Compound & System & Functional & Remark & Result \\
\hline
clean (110) surface of molybdenum & reaction [C5H7O2]* + MoCl5 → Cl* + [C5H7O2]MoCl4* at a full inhibitor layer of acetylacetone (enol) (bound by Hacac → C5H7O2* + ½ H2; 3.3 per nm²), at a gas pressure of 10 Pa, in a 1.54 nm² simulation cell & transition-state theory on r²SCAN+rVV10 & not checked against measurements; each molecule is taken to wait as the bound ion; from a constrained structure, not a true saddle; with estimated vibrations & common logarithm of the rate coefficient for the reverse process (per second) at 400 °C 5.0 \\
clean (111) surface of copper & reaction [C2H3O2]* + Hf(MeCp)2Me(OMe) → Me* + [C2H3O2]Hf(MeCp)2(OMe)* (Hf(MeCp)2Me(OMe) = methoxo(methyl)bis(methylcyclopentadienyl)hafnium) at a full inhibitor layer of acetic acid (bound by AcOH → C2H3O2* + ½ H2; 6.7 per nm²), at a gas pressure of 10 Pa, in a 1.48 nm² simulation cell & transition-state theory on r²SCAN+rVV10 & not checked against measurements; a higher saddle may lie on the way; a product has no bond to the surface, and might desorb; an unconfirmed saddle; with estimated vibrations & common logarithm of the rate coefficient for the reverse process (per second) at 250 °C -14.4 \\
a-Al₂O₃ (7.2 OH/nm²) & reaction [C4H4N]* + MoCl5 → Cl* + [C4H4N]MoCl4 at a full inhibitor layer of pyrrole (bound by pyrrole + OH* → C4H4N* + H2O; 2.7 per nm²), less one molecule per cell,, at a gas pressure of 10 Pa, in a 1.11 nm² simulation cell & transition-state theory on HSE06-D3(BJ)//r²SCAN+rVV10 & not checked against measurements; from a constrained structure, not a true saddle; in the adsorbed product the ligand only bridges to the surface; one patch of a glass that a learned potential made; the slab has a lower form; with estimated vibrations & common logarithm of the rate coefficient for the reverse process (per second) at 400 °C 11.3 \\
TiN (100), bare & reaction Ru(tmm)(CO)3 → Ru(tmm)(CO)2* + CO* (Ru(tmm)(CO)3 = tricarbonyl(trimethylenemethane)ruthenium) at a full inhibitor layer of pyrrole (bound by pyrrole → C4H4N* + ½ H2; 3.9 per nm²), at a gas pressure of 10 Pa, in a 1.78 nm² simulation cell & transition-state theory on rev-vdW-DF2//r²SCAN+rVV10 & not checked against measurements; from a constrained structure, not a true saddle; the inhibitors move aside, over an unknown barrier; with estimated vibrations & common logarithm of the rate coefficient for the reverse process (per second) at 250 °C 6.9 \\
amorphous HfO2 with 6.7 OH per nm² & reaction [C4H10O3P]H* + Hf(MeCp)2Me(OMe) → [C4H10O3P]Hf(MeCp)2(OMe)* + CH4 (Hf(MeCp)2Me(OMe) = methoxo(methyl)bis(methylcyclopentadienyl)hafnium) at a full inhibitor layer of butylphosphonic acid (bound by BuPO3H2 + OH* → PC4H10O3* + H2O; 3.3 per nm²), 1.19 nm² cell, gas at 10 Pa & transition-state theory on r²SCAN+rVV10 & not checked against measurements; one patch of a glass that a learned potential made; other bonds change too; with estimated vibrations & common logarithm of the rate coefficient for the reverse process (per second) at 250 °C 2.7 \\
clean (0001) surface of ruthenium & reaction [C6H13S]* + Ru(tmm)(CO)3 → [C6H13S]Ru(tmm)(CO)2* + CO (Ru(tmm)(CO)3 = tricarbonyl(trimethylenemethane)ruthenium) at a full inhibitor layer of hexanethiol (bound by HexSH → C6H13S* + ½ H2; 5.7 per nm²), at a gas pressure of 10 Pa, in a 1.57 nm² simulation cell & transition-state theory on r²SCAN+rVV10 & not checked against measurements; a higher saddle may lie on the way; a spectator ligand has slipped on or left its metal; from a constrained structure, not a true saddle; with estimated vibrations & common logarithm of the rate coefficient for the reverse process (per second) at 250 °C 0.1 \\
bare W(110) & reaction SiH2I2 → SiH2I* + I* at a full inhibitor layer of butanethiol (bound by BuSH → C4H9* + S* + ½ H2; 2.7 per nm²), 1.48 nm² cell, gas at 10 Pa & transition-state theory on optB88-vdW//r²SCAN+rVV10 & not checked against measurements; from a constrained structure, not a true saddle; other bonds change too; the inhibitors move aside, over an unknown barrier; the top may be a constrained point on the way into the layer; with estimated vibrations & common logarithm of the rate coefficient for the reverse process (per second) at 400 °C -12.7 \\
amorphous Si₃N₄ substrate (NH₂ density 4.3/nm², NH density 4.3/nm²) after HCl-eliminating chemisorption of the MoCl₅ precursor on N-H* to give N-MoCl₄* & reaction MoCl4* + H2 → MoHCl3* + HCl, at a gas pressure of 10 Pa, in a 1.16 nm² simulation cell & transition-state theory on r²SCAN+rVV10 & not checked against measurements; its edge-sharing tetrahedra may be unusually reactive; one patch of a glass that a learned potential made; the adsorbed by-product has given its proton to another atom; the precursor's own reaction is doubtful; the slab has a lower form & common logarithm of the rate coefficient for the reverse process (per second) at 250 °C 9.5; E_a,des of the gaseous product at 250 °C (Arrhenius) 0.27 eV; log10 of the prefactor of desorption of the gaseous product in s⁻¹ at 250 °C 15.5; log10 of the desorption rate constant of the gaseous product in s⁻¹ at 250 °C 12.9 \\
amorphous WO₃ slab with a surface OH density of 4.1 per nm², modeling the native oxide on tungsten & reaction O-H* + MoCl5 → O-MoCl4* + HCl at a full inhibitor layer of bis(dimethylamino)dimethylsilane (bound by SiMe2(NMe2)2 + 2 H* → SiC4H13N* + C2H7N; 2.0 per nm²), less one molecule per cell,, at a gas pressure of 10 Pa, in a 1.46 nm² simulation cell & transition-state theory on rev-vdW-DF2//r²SCAN+rVV10 & not checked against measurements; a product has no bond to the surface, and might desorb; a structure isn't fully relaxed; a surface atom is drawn up, over an unknown barrier; from a constrained structure, not a true saddle; one patch of a glass that a learned potential made; with estimated vibrations & common logarithm of the rate coefficient for the reverse process (per second) at 400 °C 10.5 \\
hydroxylated m-ZrO₂(-111) with 4.5 bridging OH/nm² & reaction O-H* + MoO2Br2 → O-MoO2Br* + HBr, at a gas pressure of 10 Pa, in a 1.33 nm² simulation cell & transition-state theory on rev-vdW-DF2//r²SCAN+rVV10 & this method missed its lab check on sticking probabilities; with estimated vibrations & common logarithm of the rate coefficient for the reverse process (per second) at 250 °C 10.3; log10 γ (γ = reaction probability per collision) at 250 °C 0.0 \\
Cu2O(100) with 5.6 bridging OH per nm² (a model of copper's native oxide) & reaction C6H11O* + H2O → C6H12O + OH* at a full inhibitor layer of 3-hexyne (bound by hexyne + H* → C6H11*; 2.8 per nm²), 1.43 nm² cell, gas at 10 Pa & transition-state theory on optB88-vdW//r²SCAN+rVV10 & r2SCAN+rVV10 missed its lab check on layers' densities and losses; the reference surface relaxed to a lower form & common logarithm of the rate coefficient for the reverse process (per second) at 250 °C 11.2; log10 γ (γ = reaction probability per collision) at 250 °C -8.4 \\
clean (111) surface of platinum & reaction MoCl5 → MoCl4* + Cl* at a full inhibitor layer of bis(dimethylamino)dimethylsilane (bound by SiMe2(NMe2)2 → SiC6H17N2* + ½ H2; 1.2 per nm²), less one molecule per cell,, at a gas pressure of 10 Pa, in a 1.67 nm² simulation cell & transition-state theory on optB88-vdW//r²SCAN+rVV10 & not checked against measurements; with estimated vibrations & common logarithm of the rate coefficient for the reverse process (per second) at 400 °C 11.4 \\
bare NiAl(110) & reaction [C6H6N]* + MoCl5 → Cl* + [C6H6N]MoCl4 at a full inhibitor layer of aniline (bound by aniline → C6H6N* + ½ H2; 4.3 per nm²), 0.92 nm² cell, gas at 10 Pa & transition-state theory on rev-vdW-DF2//r²SCAN+rVV10 & not checked against measurements; a lower path may exist; from a constrained structure, not a true saddle; other bonds change too; the top may be a constrained point on the way into the layer; with estimated vibrations & common logarithm of the rate coefficient for the reverse process (per second) at 400 °C -6.8 \\
clean C54-TiSi₂(001) surface & reaction MoCl5 → MoCl4* + Cl* at a full inhibitor layer of acetylacetone (enol) (bound by Hacac → C5H7O2* + H*; 2.6 per nm²), at a gas pressure of 10 Pa, in a 1.57 nm² simulation cell & transition-state theory on rev-vdW-DF2//r²SCAN+rVV10 & not checked against measurements; an unconfirmed saddle; each molecule is taken to wait as the bound ion; its electronic state is in doubt; other bonds change too; the inhibitors move aside, over an unknown barrier; the slab has a lower form; with estimated vibrations & common logarithm of the rate coefficient for the reverse process (per second) at 400 °C 10.5 \\
clean (0001) surface of cobalt & reaction Ru(C6H6)(chd) → C12H13Ru* + H* (by C-H scission; Ru(C6H6)(chd) = (benzene)(1,3-cyclohexadiene)ruthenium), at a gas pressure of 10 Pa, in a 0.84 nm² simulation cell & transition-state theory on r²SCAN+rVV10 & this method missed its lab check on sticking probabilities; a higher saddle may lie on the way; crowded by its periodic images & common logarithm of the rate coefficient for the reverse process (per second) at 250 °C 8.5; log10 γ (γ = reaction probability per collision) at 250 °C 0.0 \\
a-Ta₂O₅ (4.7 OH/nm²) & reaction O-H* + Mo(NMe2)4 → O-Mo(NMe2)3* + HNMe2 (with further changes of bonds; Mo(NMe2)4 = tetrakis(dimethylamido)molybdenum), at a gas pressure of 10 Pa, in a 1.27 nm² simulation cell & transition-state theory on HSE06-D3(BJ)//r²SCAN+rVV10 & r2SCAN+rVV10 missed its lab check on sticking probabilities; a spin crossing wasn't calculated; its electronic state is in doubt; one patch of a glass that a learned potential made; other bonds change too; the path was followed in a higher electronic state; the slab has a lower form; with estimated vibrations & common logarithm of the rate coefficient for the reverse process (per second) at 250 °C -16.2 \\